{"compound": "orthorhombic Co2Si", "space_group": "Pnma", "method": "r2SCAN", "crystal elongation from the Wulff construction": 1.04, "degree of flatness of the equilibrium particle shape": 1.01, "area fraction of the dominant facet family in the Wulff shape [%]": 26, "⟨γ⟩_Wulff [J/m²]": 2.20, "E_form (5 nm NP) [eV per atom]": -0.135, "equilibrium crystal shape (ECS) sphericity Ψ": 0.95}
{"compound": "orthorhombic La2Cu3O6", "space_group": "Cmmm", "method": "r2SCAN+U+rVV10", "maximum local moment m_max [Bohr magnetons]": 0.61, "net magnetization [T]": 0.00, "magnitude of the spin polarisation P at the Fermi energy [%]": 0.00, "FM stabilisation energy against the most favourable competing order [meV per magnetic atom]": -83}
{"compound": "VReTe2O12", "space_group": "P21", "method": "HSE06", "calculated Eg^dir [eV]": 3.06, "calculated band gap including spin-orbit coupling [eV]": 2.92}
{"compound": "NiAu2O2", "space_group": "R-3m", "method": "r2SCAN", "magnetic moment per atom [μB per atom]": 0.1}
{"compound": "Mn2FeRu5", "space_group": "Amm2", "method": "r2SCAN", "cell volume per atom [Å³ per atom]": 13}
{"compound": "rhombohedral Li2Ca2MgSn2Te6", "space_group": "R3m", "method": "r2SCAN", "shear modulus μ [GPa]": 17, "Young's modulus E [GPa]": 44}
{"compound": "AlSb", "space_group": "F-43m", "system": "(211) surface", "method": "r2SCAN", "remark": "may be polar", "specific surface energy [J/m²]": 0.9}
{"compound": "trigonal MgGe2Te2", "space_group": "P-3m1", "method": "r2SCAN+rVV10", "bulk modulus K [GPa]": 49}
{"compound": "cubic BaHgTe2", "space_group": "Pa-3", "method": "r2SCAN+rVV10", "bulk modulus K [GPa]": 19}
{"compound": "monoclinic CuAl2Sn2As5", "space_group": "C2", "system": "point defect Va_Cu[0]", "method": "r2SCAN", "change in net magnetic moment per vacancy [Bohr magnetons]": 0.00}
{"compound": "orthorhombic Lu2S3", "space_group": "Pnma", "method": "r2SCAN+rVV10", "cell volume per atom [Å³ per atom]": 20}
{"compound": "rhombohedral Zr3Pb2C2", "space_group": "R-3m", "method": "r2SCAN", "formation energy with respect to competing phases [meV per atom]": 80, "density of states at the Fermi energy [per eV per atom]": 0.30}
{"compound": "NbMo2O3", "space_group": "P4/mmm", "system": "(001) surface", "method": "RPBE", "DFT-RPBE adsorption energy E_ads of N [eV]": -1.26}
{"compound": "orthorhombic AlGe2As", "space_group": "P2221", "method": "r2SCAN+rVV10", "shear modulus μ [GPa]": 45, "Young's modulus E [GPa]": 112}
{"compound": "rhombohedral Bi2Cd3OF10", "space_group": "R-3m", "method": "r2SCAN", "ion-clamped dielectric constant (r²SCAN)": 3.16}
{"compound": "CaHgSn2P2", "space_group": "P-3m1", "system": "metal: Ca", "method": "r2SCAN+rVV10", "lower limit of the electrochemical stability window vs. Ca [V]": 1.09, "Ca capacity of the first reduction step [mAh/g]": 99, "anodic limit vs. Ca [V]": 1.40, "first-step Ca extraction capacity [mAh/g]": 99}
{"compound": "orthorhombic InAlP2", "space_group": "Pmc21", "method": "HSE06", "magnetic moment per atom [μB per atom]": 0.0}
{"compound": "triclinic TiSn4Ge3O12", "space_group": "P-1", "system": "point defect Va_Ti[0]", "method": "r2SCAN", "remark": "unsure", "change in net magnetic moment per vacancy [Bohr magnetons]": 0.00}
{"compound": "monoclinic La9Gd3OCl34", "space_group": "Pm", "method": "r2SCAN", "cell volume per atom [Å³ per atom]": 27}
{"compound": "orthorhombic NiPtPb3", "space_group": "Pnma", "method": "PBEsol", "formation enthalpy [eV per atom]": 0.0}
{"compound": "Ca3La2Ni6", "space_group": "R-3m", "method": "r2SCAN+rVV10", "remark": "the magnetic order is undecided", "maximum local moment m_max [Bohr magnetons]": 0.38, "net magnetization [T]": 0.00, "magnitude of the spin polarisation P at the Fermi energy [%]": 0.00, "FM stabilisation energy against the most favourable competing order [meV per magnetic atom]": -5}
{"compound": "(001)-oriented tetragonal Hg5In2S8 surface", "space_group": "I-4m2", "method": "r2SCAN+rVV10", "ionization potential [eV]": 6.0}
{"compound": "NiW4S8", "space_group": "P63mc", "method": "HSE06", "calculated Eg^dir [eV]": 1.61, "calculated band gap including spin-orbit coupling [eV]": 0.56}
{"compound": "tetragonal MgRh2Ga", "space_group": "P4/mmm", "system": "point defect Va_Ga[0]", "method": "r2SCAN", "change in net magnetic moment per vacancy [Bohr magnetons]": 0.00}